{"formula": "ordered MoS1.5Se0.5", "case": "free-standing 2D crystal", "xc": "r²SCAN", "remark": "doubtful", "electron affinity (EA) [eV]": 4.09}
{"formula": "ordered In2S0.5Se2.5", "case": "free-standing 2D crystal", "xc": "r²SCAN", "electron affinity (EA) [eV]": 5.77}
{"formula": "Sn3CdO4", "case": "free-standing 2D crystal, -1% uniaxial strain in its plane, at right angles to a shortest lattice vector", "xc": "LDA", "remark": "doubtful", "electron affinity (EA) [eV]": 2.60}
{"formula": "copper(I) iodide", "case": "free-standing 2D crystal, +3% uniaxial strain in its plane, at right angles to a shortest lattice vector", "xc": "HSEsol", "electron affinity (EA) [eV]": 2.45}
{"formula": "ScSbS3", "case": "free-standing 2D crystal", "xc": "HSE", "remark": "doubtful", "electron affinity (EA) [eV]": 4.99}
{"formula": "germanium monosulfide", "case": "free-standing 2D crystal", "xc": "r²SCAN", "electron affinity (EA) [eV]": 3.28}
{"formula": "InBi2SbTe6", "case": "free-standing 2D crystal", "xc": "GGA-PBE", "remark": "doubtful", "electron affinity (EA) [eV]": 4.86}
{"formula": "MnBi2S2Te2", "case": "sheet", "xc": "PW91", "remark": "doubtful", "electron affinity (EA) [eV]": 3.89}